Simulation summary

Formula & Case & Method & Remark & Result \\
\hline
ScCl3···(CH3)2NNH2 reactant complex on the gas-phase protonolysis pathway to Sc(CH3N(CH3)NH)Cl2 + HCl & spin-zero state & ωB97X-D3(BJ) & - & S − S(separated reactants) at 298 K and 1 bar -166.8 J/(mol K); Hirshfeld fragment charge (first reactant) -0.47 e \\
intermediate species in the vapor-phase ligand exchange of RhCl(PF3)2 with AlH(CH3)2 producing RhH(PF3)2 and Al(CH3)2Cl & in the singlet state, with the new bonds and those yet to be cleaved & ωB97X-D3(BJ) & - & S − S(separated reactants) at 298 K and 1 bar -176.0 J/(mol K); r(Rh–Al) for the extra bond linking the two reactants 2.74 Å; MBO(Rh–Al) for the additional bond between reactants 1 and 2 0.23; Hirshfeld fragment charge (first reactant) 0.04 e \\
the reactant complex of the gas-phase oxidative addition RhCl(PF3)2 + CH4 → RhH(CH3)Cl(PF3)2 & singlet & ωB97X-D3(BJ) & - & S − S(separated reactants) at 298 K and 1 bar -136.8 J/(mol K); r(Rh–H) for the extra bond linking the two reactants 2.10 Å; MBO(Rh–H) for the additional bond between reactants 1 and 2 0.13; Hirshfeld fragment charge (first reactant) -0.10 e \\
intermediate in the oxidative addition reaction CuI + H$_{2}$ → CuH$_{2}$I in the gas phase & singlet, with both the old and the new bonds & ωB97X-D3(BJ) & - & S − S(separated reactants) at 298 K and 1 bar -103.4 J/(mol K); Hirshfeld fragment charge (first reactant) -0.08 e \\
product-side complex on the gas-phase ligand-exchange pathway from AlF$_{3}$ + Al(CH$_{3}$)$_{2}$Cl to AlClF$_{2}$ + Al(CH$_{3}$)$_{2}$F & singlet & ωB97X-D3(BJ) & - & S − S(separated reactants) at 298 K and 1 bar -173.2 J/(mol K); r(F–Al) for the extra bond linking the two reactants 1.87 Å; MBO(F–Al) for the additional bond between reactants 1 and 2 0.50; Hirshfeld fragment charge (first reactant) -0.05 e \\
entrance-channel complex for Ru(C$_{6}$H$_{6}$)(g) + C$_{6}$H$_{5}$OH(g) → RuH(OC$_{6}$H$_{5}$)(C$_{6}$H$_{6}$)(g) & triplet; second reactant: a molecular model of a phenolic hydroxyl; surface modeled: an oxidised carbon mask, or a resist & ωB97X-D3(BJ) (ωB97X-V for some structures) & - & S − S(separated reactants) at 298 K and 1 bar -150.6 J/(mol K) \\
the reactant complex of the gas-phase reaction MoO2Br2 + cyclo[NHSiH2NHSiH2] → MoO(cyclo[NSiH2NHSiH2])(OH)Br2 & singlet; second reactant: a molecular model of a silazane ring of two Si; surface modeled: silicon nitride & ωB97X-D3(BJ) & a structure keeps a stray imaginary mode & S − S(separated reactants) at 298 K and 1 bar -176.0 J/(mol K) \\
the reactant complex of the gas-phase silylation RhCl(CO)2 + SiH4 → Rh(SiH3)(CO)2 + HCl & singlet & ωB97X-D3(BJ) & - & S − S(separated reactants) at 298 K and 1 bar -135.9 J/(mol K); r(Rh–H) for the extra bond linking the two reactants 1.62 Å; MBO(Rh–H) for the additional bond between reactants 1 and 2 0.55; Hirshfeld fragment charge (first reactant) 0.02 e \\
reactant complex of the gas-phase ligand exchange Ru(CH3)Cp(CO)2 + AlH3 → RuH(CH3)(CO)2 + AlH2Cp & singlet & ωB97X-D3(BJ) & - & S − S(separated reactants) at 298 K and 1 bar -149.3 J/(mol K); r(Ru–Al) for the extra bond linking the two reactants 2.83 Å; MBO(Ru–Al) for the additional bond between reactants 1 and 2 0.26; Hirshfeld fragment charge (first reactant) 0.35 e \\
product complex for the gas-phase protonolysis reaction Rh(CH$_{2}$CHCH$_{2}$)$_{3}$ + H$_{2}$O$_{2}$ → Rh(CH$_{2}$CHCH$_{2}$)$_{2}$(OOH) + CH$_{3}$CHCH$_{2}$ & singlet & ωB97X-D3(BJ) & - & S − S(separated reactants) at 298 K and 1 bar -152.4 J/(mol K); Hirshfeld fragment charge (first reactant) 0.30 e \\
intermediate in the gas-phase exchange of ligands between ZrCl$_{4}$ and AlH(CH$_{3}$)$_{2}$ to give ZrHCl$_{3}$ and Al(CH$_{3}$)$_{2}$Cl & singlet, with both the old and the new bonds & ωB97X-D3(BJ) & - & S − S(separated reactants) at 298 K and 1 bar -174.4 J/(mol K); r(Zr–Al) for the extra bond linking the two reactants 2.76 Å; MBO(Zr–Al) for the additional bond between reactants 1 and 2 0.26; r(Zr–C) for the extra bond linking the two reactants 2.64 Å; MBO(Zr–C) for the additional bond between reactants 1 and 2 0.33; Hirshfeld fragment charge (first reactant) -0.13 e \\
the reactant complex of the gas-phase oxidative addition IrCp + SiH2Cl2 → IrH(SiHCl2)Cp & triplet & ωB97X-D3(BJ) & - & S − S(separated reactants) at 298 K and 1 bar -163.8 J/(mol K); r(Ir–Cl) for the extra bond linking the two reactants 2.39 Å; MBO(Ir–Cl) for the additional bond between reactants 1 and 2 0.47; Hirshfeld fragment charge (first reactant) 0.05 e; N$_{α}$ − N$_{β}$ on the first reactant fragment 1.55 \\
reactant adduct of the vapor-phase abstraction step HfF$_{4}$ + SiH$_{3}$ → HfF$_{3}$ + SiH$_{3}$F & doublet & ωB97X-D3(BJ) & - & S − S(separated reactants) at 298 K and 1 bar -116.2 J/(mol K); r(Hf–Si) for the extra bond linking the two reactants 3.19 Å; MBO(Hf–Si) for the additional bond between reactants 1 and 2 0.19; Hirshfeld fragment charge (first reactant) -0.15 e; N$_{α}$ − N$_{β}$ on the first reactant fragment 0.24 \\
reactant complex of the gas-phase reaction Hf(CH3)2Cp2 + Si(O)(OSiH3)2 → Hf(OSi(CH3)(OSiH3)2)(CH3)Cp2 & singlet; second reactant: a molecular model of a silanone, which is an Si=O; surface modeled: silica & ωB97X-D3(BJ) & - & S − S(separated reactants) at 298 K and 1 bar -201.9 J/(mol K); Hirshfeld fragment charge (first reactant) 0.53 e \\
the reactant complex of the gas-phase oxidative addition MoCp(CO)(NO) + SiH2Cl2 → Mo(SiH2Cl)CpCl(CO)(NO) & singlet & ωB97X-D3(BJ) (ωB97X-V for some structures) & - & S − S(separated reactants) at 298 K and 1 bar -185.8 J/(mol K) \\
the reactant complex of the gas-phase protolysis Ir(MeCp)(cod) + HI → Ir(cod)I + MeCpH & singlet; MeCpH: 1-methylcyclopentadiene, cod: 1,5-cyclooctadiene & ωB97X-D3(BJ) & - & S − S(separated reactants) at 298 K and 1 bar -146.2 J/(mol K); Hirshfeld fragment charge (first reactant) 0.05 e \\
pre-reactive complex for Al(CH$_{3}$)$_{3}$ + SiH(OSiH$_{3}$)$_{3}$ → Al(Si(OSiH$_{3}$)$_{3}$)(CH$_{3}$)$_{2}$ + CH$_{4}$ (gas phase) & singlet; second reactant: a molecular model of a hydride; surface modeled: silica & ωB97X-D3(BJ) & - & S − S(separated reactants) at 298 K and 1 bar -187.0 J/(mol K); r(Al–O) for the extra bond linking the two reactants 2.03 Å; MBO(Al–O) for the additional bond between reactants 1 and 2 0.36; Hirshfeld fragment charge (first reactant) -0.22 e \\
the reactant complex of the gas-phase oxidative addition Rh(C2H4)Cp + HI → RhH(C2H4)CpI & singlet & ωB97X-D3(BJ) & - & S − S(separated reactants) at 298 K and 1 bar -137.4 J/(mol K); Hirshfeld fragment charge (first reactant) -0.16 e \\
precursor complex for gas-phase conversion of Si(OCH$_{3}$)$_{3}$(CH$_{2}$CH$_{2}$CH$_{3}$) and C$_{6}$H$_{5}$OH into Si(OCH$_{3}$)$_{2}$(OC$_{6}$H$_{5}$)(CH$_{2}$CH$_{2}$CH$_{3}$) and CH$_{3}$OH & singlet; second reactant: a molecular model of a phenolic hydroxyl; surface modeled: an oxidised carbon mask, or a resist & ωB97X-D3(BJ) & - & S − S(separated reactants) at 298 K and 1 bar -174.4 J/(mol K); Hirshfeld fragment charge (first reactant) 0.05 e \\
precursor complex for gas-phase conversion of MoO$_{2}$Br$_{2}$ and SiH$_{3}$OH into MoO$_{2}$(OSiH$_{3}$)Br and HBr & singlet; second reactant: a molecular model of a lone silanol, in its smallest model; surface modeled: silica & ωB97X-D3(BJ) & - & S − S(separated reactants) at 298 K and 1 bar -157.1 J/(mol K); Hirshfeld fragment charge (first reactant) -0.09 e \\
the product complex of the gas-phase abstraction IrCl3 + SiH3 → IrCl2 + SiH3Cl & quartet & ωB97X-D3(BJ) & - & S − S(separated reactants) at 298 K and 1 bar -129.9 J/(mol K); Hirshfeld fragment charge (first reactant) -0.18 e; N$_{α}$ − N$_{β}$ on the first reactant fragment 2.99 \\
intermediate in the gas-phase exchange of ligands between In(CH$_{3}$)$_{3}$ and Al(C$_{2}$H$_{5}$)$_{3}$ to give In(C$_{2}$H$_{5}$)(CH$_{3}$)$_{2}$ and Al(C$_{2}$H$_{5}$)$_{2}$(CH$_{3}$) & singlet, with both the old and the new bonds & ωB97X-D3(BJ) & - & S − S(separated reactants) at 298 K and 1 bar -205.2 J/(mol K); r(In–Al) for the extra bond linking the two reactants 2.70 Å; MBO(In–Al) for the additional bond between reactants 1 and 2 0.14; Hirshfeld fragment charge (first reactant) 0.09 e \\
product-side complex on the gas-phase ligand-exchange pathway from RuOF$_{4}$ + AlH$_{3}$ to RuH(O)F$_{3}$ + AlH$_{2}$F & singlet & ωB97X-D3(BJ) & - & S − S(separated reactants) at 298 K and 1 bar -138.1 J/(mol K); r(F–Al) for the extra bond linking the two reactants 1.84 Å; MBO(F–Al) for the additional bond between reactants 1 and 2 0.54; Hirshfeld fragment charge (first reactant) -0.12 e \\
reactant-side complex on the gas-phase potential energy surface for MoO$_{2}$Br$_{2}$ + SiH$_{3}$NHSiH$_{3}$ → MoO(N(SiH$_{3}$)$_{2}$)(OH)Br$_{2}$ & singlet; second reactant: a molecular model of an imide bridge; surface modeled: silicon nitride & ωB97X-D3(BJ) & - & S − S(separated reactants) at 298 K and 1 bar -195.7 J/(mol K); Hirshfeld fragment charge (first reactant) -0.17 e \\
the reactant complex of the gas-phase reaction Si(OCH3)3(CH2CH2CH3) + Si(O)(OSiH3)3 → Si(OCH3)3(CH2CHCH3) + Si(OH)(OSiH3)3 & doublet; second reactant: a molecular model of a non-bridging oxygen, which is an Si-O radical; surface modeled: silica & ωB97X-D3(BJ) & - & S − S(separated reactants) at 298 K and 1 bar -232.2 J/(mol K); Hirshfeld fragment charge (first reactant) 0.12 e; N$_{α}$ − N$_{β}$ on the first reactant fragment 0.08 \\
product complex of the gas-phase ligand exchange SiHCl3 + Al(N(CH3)2)3 → SiHCl2N(CH3)2 + Al(N(CH3)2)2Cl & singlet & ωB97X-D3(BJ) & - & S − S(separated reactants) at 298 K and 1 bar -206.6 J/(mol K); r(Si–N) for the extra bond linking the two reactants 2.05 Å; MBO(Si–N) for the additional bond between reactants 1 and 2 0.60; Hirshfeld fragment charge (first reactant) -0.29 e \\
product-side complex on the gas-phase ligand-exchange pathway from Sn(CH$_{3}$)$_{4}$ + AlH$_{3}$ to SnH(CH$_{3}$)$_{3}$ + AlH$_{2}$(CH$_{3}$) & singlet & ωB97X-D3(BJ) & - & S − S(separated reactants) at 298 K and 1 bar -119.8 J/(mol K); r(Sn–Al) for the extra bond linking the two reactants 3.19 Å; MBO(Sn–Al) for the additional bond between reactants 1 and 2 0.17; Hirshfeld fragment charge (first reactant) 0.10 e \\
gas-phase adduct of RhCl3 with SiH4 preceding the silylation step that forms Rh(SiH3)Cl2 and HCl & spin-zero state & ωB97X-D3(BJ) & a ground state's spin is unsure & S − S(separated reactants) at 298 K and 1 bar -141.6 J/(mol K) \\
precursor complex for gas-phase conversion of HfCl$_{4}$ and SiH(OSiH$_{3}$)$_{3}$ into HfHCl$_{3}$ and SiCl(OSiH$_{3}$)$_{3}$ & singlet; second reactant: a molecular model of a hydride; surface modeled: silica & ωB97X-D3(BJ) & - & S − S(separated reactants) at 298 K and 1 bar -189.0 J/(mol K); r(Hf–O) for the extra bond linking the two reactants 2.30 Å; MBO(Hf–O) for the additional bond between reactants 1 and 2 0.30; Hirshfeld fragment charge (first reactant) -0.08 e \\
encounter complex in the gas-phase addition reaction of MoO$_{2}$F$_{2}$ with CH$_{3}$OH yielding Mo(OHCH$_{2}$O)(OH)F$_{2}$ & singlet & ωB97X-D3(BJ) & - & S − S(separated reactants) at 298 K and 1 bar -154.5 J/(mol K); r(Mo–O) for the extra bond linking the two reactants 2.26 Å; MBO(Mo–O) for the additional bond between reactants 1 and 2 0.31; Hirshfeld fragment charge (first reactant) -0.23 e \\
intermediate species in the vapor-phase ligand exchange of ZrF4 with AlCl3 producing ZrClF3 and AlCl2F & in the singlet state, with the new bonds and those yet to be cleaved & ωB97X-D3(BJ) & - & S − S(separated reactants) at 298 K and 1 bar -151.7 J/(mol K); Hirshfeld fragment charge (first reactant) -0.01 e \\
complex between the products Ti(CH$_{3}$)Cl$_{2}$ and HCl of the gas-phase Ti(CH$_{3}$)Cl$_{3}$ + H abstraction reaction & doublet & ωB97X-D3(BJ) & - & S − S(separated reactants) at 298 K and 1 bar -66.0 J/(mol K); Hirshfeld fragment charge (first reactant) -0.14 e; N$_{α}$ − N$_{β}$ on the first reactant fragment 0.99 \\